Task: estimate the PBEsol result for antisite disorder in Zr₄Al₃ in P6/mmm (LRO parameter 0.75, ordered = 1, random = 0).
Answer: minimum interatomic distance r_min for Al-Al pairs 2.55 Å, d_min(Al–Zr) 2.62 Å and minimum interatomic distance r_min for Zr-Zr pairs 2.53 Å